Simulation summary

Formula, Space group, System, Method, Remark, Result, experiment
ordered Ga0.25Al0.75N, Cm, (001)-plane biaxial strain: +1.2%, PET-OMat-S+D3(BJ) (machine-learned potential), -, elastic strain energy 3.661 meV atom⁻¹; average in-plane stress (tensile positive) 4.489 GPa, -
ReP2, P63/mmc, -, DFT (PBEsol), -, average volume per atom 15.4 Å³ per atom, -
Co4GeSi3, R3, -, GFN1-xTB (tight binding), -, average volume per atom 11.6 Å³ per atom, -
Sn5Ge5Si2, Cm, applied [100]–[010] shear of +3.6%, DFT (PBE), -, D(E) averaged from about 0.4 eV below to about 0.4 eV above E_F 0.113 states/eV per atom; elastic strain energy 4.150 meV atom⁻¹; shear stress σ_s 1.301 GPa, -
Sr2AlTaO6, P4/mmm, -0.5% uniaxial strain parallel to [100], DFT (PBEsol), -, unit-cell edge length c 7.803 angstrom; theoretical density 6.659 g/cm³; average nearest-neighbor distance 2.075 angstrom; minimum first-shell coordination distance d_min of Sr 2.577 angstrom; maximum first-shell bond length around strontium 2.962 angstrom; average strain perpendicular to the loading direction 0.116 %, -
TiMoS4, P-6m2, (0001)-plane biaxial strain: -1.5%, GFN1-xTB (tight binding), doubtful: it relaxed to a cell whose proportions differ from the given one's by over 8%, calculated E_g 0.19 eV, -
NbSiC2, P3m1, +1% biaxial strain in the (0001) plane, PET-MAD-S 1.6 (machine-learned potential), -, elastic strain energy 2.472 meV atom⁻¹; average in-plane stress (tensile positive) 3.302 GPa, -
BaMgSeTe, R3m, -, DFT (PBE), without LO-TO splitting, highest optical phonon frequency at Γ 209 1/cm, -
W2Mo2S7Se, Cm, +2.4% biaxial strain in the (100) plane, rev-vdW-DF2, -, orientationally averaged effective hole mass (harmonic average) 0.598 m_0, -
Zn3InPAs2, P-6m2, -, DFT (PBE), -, calculated E_g 0.00 eV, -
NbPtS4, C2/m, -, MS2, -, D(E) averaged from about 0.2 eV below to about 0.2 eV above E_F 0.611 states/eV per atom, -
TiWCN, R3m, pressure: 3 GPa, r2SCAN meta-GGA, -, D(E) averaged from about 0.2 eV below to about 0.2 eV above E_F 0.312 states/eV per atom; average Fermi velocity 6.544 10⁵ m/s, -
InAlO3, Pm-3m, -, DFT (PBE), -, average volume per atom 10.3 Å³ per atom, -
Ba6SnSiO10, I-42m, -, DFT (PBEsol), -, average volume per atom 17.5 Å³ per atom, -
delta-MoN, P63mc, -3% uniaxial strain along [0001], DFT (PBEsol), "doubtful: the average over energy may be far from the value at the Fermi level itself, and can even change the other way", D(E) averaged from about 0.4 eV below to about 0.4 eV above E_F 0.377 states/eV per atom, -
alpha-Co, -, -, r2SCAN meta-GGA, -, magnetic moment 1.77 Bohr magnetons per atom, saturation moment per atom 1.72 μB (from saturation magnetisation)
LuLaSn6, P4/mmm, -, PBE+D3, -, average volume per atom 26.7 Å³ per atom, -
GaB3N2P2, Cm, -, PBE+D3(BJ), -, lattice constant a 15.62 angstrom; lattice parameter b 2.514 angstrom; unit-cell edge length c 5.131 angstrom; theoretical density 3.330 g/cm³; average nearest-neighbor distance 1.634 angstrom; interaxial angle β in the conventional cell 108.1 degrees, -
Re2WMoTe8, Pm, -, r2SCAN+rVV10, -, average volume per atom 26.0 Å³ per atom, -
InGaBN3, Cm, -, PET-OMAD-S+D3(BJ) (machine-learned potential), without LO-TO splitting, highest optical phonon frequency at Γ 936 1/cm, -
InGaNBi, P3m1, applied [11-20]–[1-100] shear of +3.38%, r2SCAN+rVV10, -, D(E) averaged from about 0.2 eV below to about 0.2 eV above E_F 0.186 states/eV per atom; average Fermi velocity 10.26 10⁵ m/s, -
ordered Zn0.25Cd0.75S, P-43m, -, DFT (PBE), -, theoretical density 4.529 g/cm³; average nearest-neighbor distance 2.446 angstrom; lattice constant a 5.795 angstrom; average S-site bond length (4 nearest neighbors) 2.512 angstrom, -
ordered As2Se0.5S0.5, P-3m1, -, r2SCAN+D3(BJ), -, average volume per atom 21.6 Å³ per atom, -
MgHf2O5, Cmcm, -, DFT (PBE), doubtful, orientationally averaged effective hole mass (harmonic average) 1.020 m_0, -